First-principles data

[r2SCAN+D3(BJ)-ATM+SOC] Ca2Cu3ZnGa4 [P-4m2], neutral Ca-on-Ga antisite (site 2 of 3), 30-atom cell, from the pure elements: defect formation enthalpy ΔH_f = 1.31 eV
[r2SCAN] hexagonal ScAuGa [P-6m2, No. 187], neutral Au_Sc (site 2 of 2), 36-atom cell, chemical potentials of the pure elements: defect formation enthalpy ΔH_f = 2.28 eV
[PBEsol] orthorhombic MoIr2Al8 [Immm, No. 71], neutral O_i, 44-atom cell, chemical potentials of the pure elements: defect formation enthalpy ΔH_f = -2.94 eV
[r2SCAN+rVV10] tetragonal Sc2NiAg [P4/mmm, No. 123], neutral Ag_Sc, 32-atom cell, chemical potentials of the pure elements: defect formation enthalpy ΔH_f = 0.62 eV
[r2SCAN] orthorhombic La2Cu3Ge [Fmmm, No. 69], neutral Ge_Cu (site 2 of 2), 36-atom cell, chemical potentials of the pure elements: defect formation enthalpy ΔH_f = -1.33 eV
[r2SCAN+rVV10] ScHf5N6 [C2/m], neutral Sc-on-Hf antisite (site 1 of 3), 36-atom cell, from the pure elements: defect formation enthalpy ΔH_f = -1.02 eV
[r2SCAN] GaAlBP3 [Cm], neutral Li interstitial, 36-atom cell, from the pure elements: defect formation enthalpy ΔH_f = 0.94 eV
[MACE-MPA-0 (machine-learned potential)] V3W3N4 [P4mm], neutral N vacancy (site 1 of 4), 40-atom cell, from the pure elements: defect formation enthalpy ΔH_f = 1.54 eV
[HSE06] triclinic Ti5TaC5 [P-1, No. 2], neutral V_C (site 2 of 3), 33-atom cell, chemical potentials of the pure elements (remark: doubtful: it includes the strain energy of another functional's geometry): defect formation enthalpy ΔH_f = 2.38 eV
[r2SCAN] orthorhombic PtNi6AgAl8 [Cmmm, No. 65], neutral V_Ni (site 2 of 3), 32-atom cell, chemical potentials of the pure elements: defect formation enthalpy ΔH_f = 1.09 eV
[PBEsol] orthorhombic K2PdSe2 [Immm, No. 71], neutral Se_Pd, 35-atom cell, chemical potentials of the pure elements (remark: doubtful: it relaxed to a cell whose proportions differ from the given one's by over 8%): defect formation enthalpy ΔH_f = 0.54 eV
[PET-MAD-S 1.6 (machine-learned potential)] Ta5GaB2 [Fmmm], neutral Ga-on-Ta antisite (3-fold site), 32-atom cell, from the pure elements: defect formation enthalpy ΔH_f = 2.14 eV
[r2SCAN+rVV10] tetragonal BaPtSi3 [I4mm, No. 107], neutral Pt_Si (5-fold site), 25-atom cell, chemical potentials of the pure elements (remark: doubtful: it includes the strain energy of another functional's geometry): defect formation enthalpy ΔH_f = -1.08 eV
[r2SCAN] Fe2Co5Ni [I4/mmm], neutral Ni-on-Co antisite (next to 8 Co and 4 Fe), 32-atom cell, from the pure elements: defect formation enthalpy ΔH_f = -0.13 eV
[r2SCAN+rVV10] tetragonal FePt12In3 [P4/mmm, No. 123], neutral In_Pt (site 5 of 5), 32-atom cell, chemical potentials of the pure elements (remark: doubtful: it includes the strain energy of another functional's geometry): defect formation enthalpy ΔH_f = -0.73 eV
[r2SCAN] monoclinic Ag2SbTe2Se [Cm, No. 8], neutral V_Se, 36-atom cell, chemical potentials of the pure elements (remark: doubtful: it includes the strain energy of another functional's geometry): defect formation enthalpy ΔH_f = 0.82 eV
[vdW-DF-C09] orthorhombic Al4GeSiO10 [Amm2, No. 38], neutral V_O (site 1 of 6), 48-atom cell, chemical potentials of the pure elements (remark: doubtful: it includes the strain energy of another functional's geometry): defect formation enthalpy ΔH_f = 6.15 eV
[rSCAN] tetragonal Ba3Sr5Ti8O24 [P4/mmm, No. 123], neutral Ti_Sr (site 2 of 4), 40-atom cell, chemical potentials of the pure elements (remark: doubtful: it includes the strain energy of another functional's geometry): defect formation enthalpy ΔH_f = 4.32 eV
[mBEEF] triclinic LiMnPO5 [P-1, No. 2], neutral Mn_Li, 32-atom cell, chemical potentials of the pure elements (remark: doubtful: it includes the strain energy of another functional's geometry): defect formation enthalpy ΔH_f = 0.81 eV
[HSE06] Al2S2Se [I41md], neutral Al vacancy, 40-atom cell, from the pure elements: defect formation enthalpy ΔH_f = 4.82 eV
[r2SCAN] tetragonal Ca2MgPt7P3 [I-4m2, No. 119], neutral Pt_P (4-fold site), 26-atom cell, chemical potentials of the pure elements: defect formation enthalpy ΔH_f = 2.86 eV
[r2SCAN+D3(BJ)] trigonal RuI3 [P-31m, No. 162], neutral V_Ru, I-rich case, periodic cell with 24 atoms (remark: doubtful: the reference from which the result counts may be unsound): defect formation enthalpy ΔH_f = -0.46 eV
[rVV10] monoclinic Sb4Te2Se [C2/m, No. 12], neutral V_Sb (site 4 of 4), 42-atom cell, chemical potentials of the pure elements: defect formation enthalpy ΔH_f = 1.53 eV
[PBEsol] tetragonal Ti4TaN4 [I4/m, No. 87], neutral V_Ti, 36-atom cell, chemical potentials of the pure elements: defect formation enthalpy ΔH_f = 4.01 eV
[HSE06] trigonal VHfNbC3 [P3m1, No. 156], neutral v_V, 24-atom cell, chemical potentials of the pure elements (remark: doubtful: it includes the strain energy of another functional's geometry): defect formation enthalpy ΔH_f = 6.33 eV
[r2SCAN] tetragonal TiGeO4 [I41md, No. 109], neutral V_Ti, 48-atom cell, chemical potentials of the pure elements: defect formation enthalpy ΔH_f = 16.38 eV
[r2SCAN] IrIn2O6 [Pnnm], neutral O vacancy (next to 1 Ir), 36-atom cell, from the pure elements: defect formation enthalpy ΔH_f = 1.74 eV
[HSE06] In2TeS [Pmn21], neutral In-on-Te antisite, 32-atom cell, from the pure elements (remark: doubtful: it includes the strain energy of another functional's geometry): defect formation enthalpy ΔH_f = 2.40 eV
[HSE06] cubic Sc6Ga2O [Fm-3m, No. 225], neutral V_Sc, 36-atom cell, chemical potentials of the pure elements (remark: doubtful: it includes the strain energy of another functional's geometry): defect formation enthalpy ΔH_f = 0.64 eV
[SevenNet-l3i5 (machine-learned potential)] tetragonal Li2SnF6 [P42/mnm, No. 136], neutral Li_Sn, 36-atom cell, chemical potentials of the pure elements (remark: doubtful): defect formation enthalpy ΔH_f = 8.45 eV
[r2SCAN+D3(BJ)+SOC] Zr2IBr5 [Amm2], neutral I vacancy, 32-atom cell, from the pure elements (remark: doubtful: it includes the strain energy of another functional's geometry): defect formation enthalpy ΔH_f = 3.65 eV
[r2SCAN] tetragonal Y2Au3AgGa4 [P-4m2, No. 115], neutral Y_i, 30-atom cell, chemical potentials of the pure elements (remark: doubtful): defect formation enthalpy ΔH_f = 1.83 eV